We ran PBEsol on MgY3Sn2 (space group P4/mmm) and found that its density of states N(E) averaged over approximately EF ± 0.2 eV is 0.679 states/eV per atom. We ran r²SCAN+D3(BJ) on RbNbH6 (space group Pmmm) (at 2.5 GPa) and found that its volume per atom is 11 Å³ per atom. We ran MACE-MPA-0 (machine-learned potential) on indium sulfide (space group Cc) (uniaxial [010] strain of -3%) and found that its strain energy is 2.298 meV atom⁻¹ and its uniaxial stress σ (positive in tension) is -0.863 GPa. We ran LDA on iron mononitride (space group F-43m) (at the lattice parameters of ZnN) and found that its density of states N(E) averaged over approximately EF ± 0.2 eV is 0.956 states/eV per atom, its average Fermi velocity is 2.801 10⁵ m/s and its largest local magnetic moment (spin contribution) is 0.000 Bohr magnetons. When BaSrZr2O6 (space group I-42m) is calculated with LDA (remark: doubtful: it includes the strain energy of another functional's geometry), the formation energy from the elements is -3.7 eV atom⁻¹. We ran r2SCAN on Ga2TaBiO8 (space group Cmmm) (pressure: 6 GPa) and found that its volume per atom is 11 Å³ per atom. When Mo4Te7Se (space group Cm) (-2.4% (100) biaxial strain) is calculated with rev-vdW-DF2 (remark: doubtful), the electron effective mass m* is 0.44 m0. In experiments on unstrained HfRh (phase not stated), the band gap is 0 eV (a metal, no gap). We ran WC on HfRh (space group P4/mmm) (at the lattice parameters of NbRh) and found that its calculated band gap Eg is 0.0 eV.